First-principles data

BaB<sub>2</sub>Se<sub>6</sub>(001) [Cmce]/BeF<sub>2</sub>(10-11) [P3<sub>1</sub>21] was studied in r2SCAN+rVV10, where its work of separation equals 0.426 J m⁻², its d<sub>min</sub> (film–substrate) equals 2.31 angstrom and its potential step due to the interface dipole equals -0.0769 eV. Rh(111) [Fm-3m]/Ir(111) [Fm-3m] was studied in r2SCAN+rVV10, where its work of separation equals 5.72 J m⁻², its d<sub>min</sub> (film–substrate) equals 2.68 angstrom and its contact potential difference Φ(Rh) − Φ(Ir) equals -0.425 eV. Within r2SCAN+rVV10, CaI<sub>2</sub>(0001) [P-3m1]/SrCaGe(100) [Pnma] is found to have a work of separation of 0.221 J m⁻², a d<sub>min</sub> (film–substrate) of 3.38 angstrom and a potential step due to the interface dipole of 0.531 eV. Nb<sub>21</sub>S<sub>8</sub>(100) [I4/m]/BaSe(100) [Fm-3m] was studied in r2SCAN+rVV10 (remark: this method failed a lab check: work of separation), where its work of separation equals 0.992 J m⁻².